First-principles data

Crystal	Symmetry	System	Theory	Remark	Result
α-cristobalite SiO2(101) surface with 4.9 single silanol groups/nm²	-	reaction Ge-O-H* + Zr(NMe2)4 → Ge-O-Zr(NMe2)3* + HNMe2 (next cycle's ligand exchange; following O-H* + GeCl4 → O-GeCl3* + HCl and then O-GeCl3* + H2O → O-GeCl2(OH)* + HCl and then O-GeCl2(OH)* + H2O → O-GeCl(OH)2* + HCl and then O-GeCl(OH)2* + H2O → O-Ge(OH)3* + HCl; the grafted Ge is bonded to one O of the surface), 1.63 nm² cell	r2SCAN+rVV10	this method missed its lab check on barriers; no saddle was found; the barrier from the intact adsorbed state is unknown	activation barrier (from the start of the path) 0.00 eV; overall barrier (largest rise from any state to a later one, desorption included) 0.62 eV
β2(2×4) reconstruction of otherwise bare GaAs(001)	-	reaction AsH3(g) + CH3* → AsH2* + CH4(g) (exchange with a surface group; the molecule's H atom bonds to the surface group's C atom, and the rest of the molecule stays on the surface) at a surface Ga atom at the trench's edge, a neighbouring As bears H, 2.55 nm² cell	RPBE//r2SCAN+rVV10	not checked against measurements	adsorption energy before reaction (negative if bound) 0.04 eV; reaction energy (from the separated reactants to the separated products) -0.32 eV; reaction energy (from the separated reactants to the separated products, at the best site found) -0.84 eV; reaction energy (from the separated reactants to the adsorbed products, before desorption) -0.15 eV; desorption energy of the gaseous product -0.17 eV
cubic CoSi2	Fm-3m	Fe dissolved, rich limits set by the pure elements or spontaneous vacancies, ignoring other compounds	PBEsol on r2SCAN geometries	the same calculation in r2SCAN missed its lab check; this route is in doubt	equilibrium activation energy of diffusion by Co vacancies, from its most stable site (Co-rich) 6.23 eV; equilibrium activation energy of diffusion by Co vacancies, from its most stable site (Si-rich) 2.89 eV
Ti on S's site in free-standing monolayer 1T-HfS2	-	-	rev-vdW-DF2	the same atoms are lower as another defect; such values missed their lab check	transition level above valence band (+1/0) 0.94 eV; transition level below conduction band (+1/0) 0.28 eV; transition level relative to the vacuum level (+1/0) -5.58 eV